Calculated properties

According to r²SCAN+rVV10, perovskite SrTiO<sub>3</sub>:La,Al (1 La_Sr + 1 Al_Ti per 4 f.u.) (most stable configuration found, (111)-oriented film, 0% in-plane biaxial strain, P1 symmetry) (remark: not checked against measurements; for one orientation of the dopants) has an O weight at the valence band maximum (VBM) of 0.97 and a fractional contribution of titanium to the conduction band edge of 0.96.
According to r²SCAN ΔSCF on r²SCAN+rVV10 geometries, a Cl atom (bonded to 3 W of the surface) of reacted HCl (split into Cl (on W) and H (on W)) on bare W(110) (coverage 0.88 per nm²) (remark: its lab check passed, but had no case like this; other products may be lower) has a Cl 2p3/2 binding energy (referenced to the Fermi level, calibrated to one measured line) of 199.58 eV.
According to transition-state theory on rev-vdW-DF2//r²SCAN+rVV10, the reaction N-H* + SiMe2(C2H4CF3)(NMe2) → N-SiMe2(C2H4CF3)* + HNMe2 (SiMe2(C2H4CF3)(NMe2) = (dimethylamino)dimethyl(3,3,3-trifluoropropyl)silane) on amorphous Si3N4 with 4.3 NH2 and 4.3 NH per nm² (1.16 nm² cell, gas at 10 Pa) (remark: this method missed its lab check on sticking probabilities; its edge-sharing tetrahedra may be unusually reactive; one patch of a glass that a learned potential made; the slab has a lower form) has an Arrhenius E<sub>a</sub> of the reaction from the adsorbed state at 250 °C of 1.32 eV, a log10 of the forward rate constant from the adsorbed state (s⁻¹) at 250 °C of -1.7, a log10 of the rate constant of the reverse reaction in s⁻¹ at 250 °C of -2.6 and a base-10 logarithm of the reactive sticking coefficient, 250 °C of -14.2.
At the r²SCAN+rVV10 level, polar o-HfO<sub>2</sub> with 6.25% of the cations replaced by Al and 1.56% of the O sites left vacant as compensation ((111) thin film, in-plane biaxial strain +2%, one Hf<sub>30</sub>Al<sub>2</sub>O<sub>63</sub> quasirandom supercell, homogeneous ferroelectric switching with the path passing through the tetragonal polymorph) (remark: this method missed its lab check; the tetragonal structure is distorted; real films switch at far lower fields) shows an intrinsic switching field from the maximum slope of the energy path, forward of 13.1 MV/cm and an intrinsic switching field from the maximum slope of the energy path, backward of 7.6 MV/cm.
According to transition-state theory with Eckart tunneling on ωB97M-V//ωB97X-D3(BJ), the gas-phase reaction of TaCl<sub>5</sub> with (CH<sub>3</sub>)<sub>3</sub>CNH<sub>2</sub> to form Ta((CH<sub>3</sub>)<sub>3</sub>CNH)Cl<sub>4</sub> by proton transfer and HCl elimination (remark: this method missed its lab check on rates) has a log10 P<sub>rxn</sub> (per collision, T = 100 °C, high-pressure limit) of -9.9, a log10 P<sub>rxn</sub> (per collision, T = 200 °C, high-pressure limit) of -9.0, a log10 P<sub>rxn</sub> (per collision, T = 300 °C, high-pressure limit) of -8.4 and a log10 P<sub>rxn</sub> (per collision, T = 400 °C, high-pressure limit) of -8.0.
According to r²SCAN + Landauer transport, W at the Σ9 (114)[1-10] symmetric tilt grain boundary in bcc Mo (substituting for Mo, 2.37 solute atoms per nm²) (remark: this method missed its lab check on pure metals' clean boundaries; the solute hardly binds there; the solute's site lies off the boundary plane; may not be converged) has a ΔRA relative to the clean boundary of 0.017 fΩ m², an area-specific resistance of 0.907 fΩ m², a mean electron reflection probability of 52.7 % and a Landauer conductance per unit area of 0.5809 ×10¹⁵ S/m².
According to r2SCAN, one extra H2O molecule (intact or dissociated into two OH groups) in amorphous In-Ga-Zn-O (In:Ga:Zn = 5:1:3) (charge 0, as two hydroxyls, with O bonded to Zn at 2.06 Å, In at 2.23 Å, In at 2.24 Å, and O bonded to Zn at 2.08 Å, In at 2.15 Å, In at 2.51 Å) (remark: a learned potential made the glass) has a harmonic wavenumber of the highest localised defect vibration (host immobilised) of 3740 cm⁻¹ and an average Bader charge of those O atoms of -1.27 e.
According to PBEsol + Boltzmann transport with a constant mean free path, W<sub>3</sub>NiB<sub>3</sub> (Cmcm, orthorhombic) (r²SCAN geometry, a < b < c setting) (remark: not checked against measurements) has a transverse orbital magnetoresistance Δρ/ρ at Bλ = 100 T nm (averaged over three axes) of 1.6 %, a transverse orbital magnetoresistance Δρ/ρ at Bλ = 1000 T nm (averaged over three axes) of 38 %, an orbital Δρ/ρ (B ∥ I, three-axis average, Bℓ = 100 T nm) of 0.69 % and an orbital Δρ/ρ (B ∥ I, three-axis average, Bℓ = 1000 T nm) of 15 %.
At the CCSD(T)//ωB97X-D3(BJ) level, the gas-phase dissociation AlMe2(SiCl3) → AlMe2 + SiCl3 (remark: not checked against measurements) shows a bond dissociation energy D_0 of 3.24 eV.
At the transition-state theory on ωB97M-V//r²SCAN+rVV10 level, the reaction MoO2Cl2 → MoO2Cl* + Cl* at a full inhibitor layer of trimethoxy(propyl)silane (bound by Si(nPr)(OMe)3 + H* → SiC5H13O2* + CH4O; 2.5 per nm²), less one molecule per cell, on amorphous HfO2 with 6.7 OH per nm² (1.19 nm² cell, gas at 10 Pa) (remark: not checked against measurements; from a constrained structure, not a true saddle; one patch of a glass that a learned potential made; the product can fall back, so it assumes a further step that takes 1 s; with estimated vibrations) shows a log10 of net reaction events per site per second at 250 °C, disregarding competing reactions of -1.2, a log10 of net reaction events per site per second at 400 °C, disregarding competing reactions of -2.7 and a log10 of net reaction events per site per second at 550 °C, disregarding competing reactions of -4.7.
At the r²SCAN+rVV10 with HSE06 band edges level, an arsenic-on-sulfur substitution in 2H-WS<sub>2</sub> (P6<sub>3</sub>/mmc, hexagonal) (using elemental reference phases for the atomic chemical potentials) (remark: not checked against measurements) shows a defect formation energy E^f for a mid-gap Fermi level of 1.47 eV and an equilibrium charge state for a mid-gap Fermi level of -1 e.
At the r²SCAN+rVV10 level, a single Ru adatom on Cu(100) with Mo in a quarter of its top layer (remark: this method missed its lab check on metal adatoms; the added element's arrangement is assumed) shows an adatom adsorption energy, E<sub>ads</sub> = E(slab+atom) − E(slab) − E(atom) of -5.310 eV.
At the optB88-vdW//rev-vdW-DF2 level, the surface reaction SiH<sub>2</sub>N(CH<sub>3</sub>)<sub>2</sub>_ads → N(CH<sub>3</sub>)<sub>2</sub>_ads + SiH<sub>2</sub>_ads on tetragonal MoSi<sub>2</sub>(112), Si termination (remark: not checked against measurements) shows an energy of reaction with all species adsorbed separately of 0.08 eV.
According to HSE06 + Boltzmann transport with a constant mean free path, Pt<sub>9</sub>Cu<sub>3</sub>B<sub>5</sub> (P-62m, hexagonal) (at the r2SCAN equilibrium geometry) (remark: the same calculation in r2SCAN missed its lab check; the mean Hall coefficient's sign depends on the scattering that is assumed; so anisotropic that a polycrystal's value can lie far from the mean) has an ordinary R<sub>H</sub> (B ∥ a, B → 0, 295 K) of -7.48 ×10⁻¹⁰ m³/C, a low-field ordinary R<sub>H</sub> (295 K, H ∥ c) of 9.48 ×10⁻¹⁰ m³/C and a direction-averaged ordinary low-field Hall coefficient R<sub>H</sub> at 295 K (negative for electrons) of -1.82 ×10⁻¹⁰ m³/C.
According to r²SCAN+rVV10, a C atom (bonded to 2 H and 2 C) of gaseous 1-methylcyclopentadiene (MeCpH) (molecule in isolation) has a d(C–H) of 1.10 Å and a bonded C–C distance of 1.50 Å.
At the ωB97M-V//ωB97X-D3(BJ) level, the gas-phase dissociation SiMe(OEt)2⁺ → Si(OEt)2⁺ + CH3 (remark: not checked against measurements) shows an E<sub>diss</sub> at 0 K of 4.33 eV.